formula, symmetry, case, functional, remark, result
Ti8PbSi3N4, R-3m, -, r2SCAN meta-GGA, -, V/N 13.2 A^3/atom
GaMn2Mo, "P4/mmm, tetragonal", "(110)-oriented surface, 4.2 Å film", TM, doubtful, average DOS within approximately ±0.2 eV of the Fermi level 0.828 states/eV per atom; DOS spin polarization near E_F 9.52 %; highest spin magnetic moment among all atomic sites 3.254 μ_B
La2MoO6, I41/acd, "V substituting for Mo, 1 in 4", HSE06 hybrid DFT, doubtful: the cell isn't fully relaxed, energy of substitution 1.23 eV
Nb2Ta2Hf, -, "(0001)-oriented film, about 10 Å thick (on the ordered crystal's own axes), with Mo for the outermost Ta", LDA+SOC, -, electron work function 4.54 eV
SnCoTi4, "P4/mcc, tetragonal", "In incorporated on the Sn sublattice (In_Sn), 1 in 4", SCAN+rVV10, -, average DOS within approximately ±0.4 eV of the Fermi level 1.248 states/eV per atom
AuCaSr2, "Pnma, orthorhombic", -, r2SCAN+D3(BJ), -, V/N 37.4 A^3/atom
Fe5HfB2, "Immm, orthorhombic", -, PBEsol+DMFT, -, largest screened d-shell local moment in the paramagnetic phase 1.452 μ_B; max. instantaneous d moment 2.161 μ_B
Ge3P4, "P-43m, cubic", "Si incorporated on the Ge sublattice (Si_Ge), 1 in 24", r2SCAN meta-GGA, -, a-axis lattice constant 5.221 angstrom; average bond length at the dopant site (4 nearest neighbors) 2.286 angstrom; relative change in volume per atom -0.362 %